{"compound": "a Si vacancy near the interface of SiO2 on Si(001) (model 3)", "system": "0.5 Å into the Si from interface 1, at a site bonded to 4 Si", "method": "HSE06", "remark": "one site in one model; includes a wider rearrangement of the stack; its rebonding leaves an atom further out short of a bond; this method missed its lab check", "effective U for charge state -1 [eV]": -0.16}
{"compound": "O interstitial near the amorphous Al₂O₃/amorphous In₃GaZn₂O₈ interface", "system": "d = 2.4 Å from interface 1 (a-In₃GaZn₂O₈ side), Ga_2O_1 neighbour shell at q = +2, Ga_2Zn_1 at q = -2", "method": "r2SCAN", "remark": "one site in one model; the defect moves or rebonds away from this site; not converged with the cell's size; the same calculation in HSE06 missed its lab check", "effective U for charge state +1 [eV]": 0.61}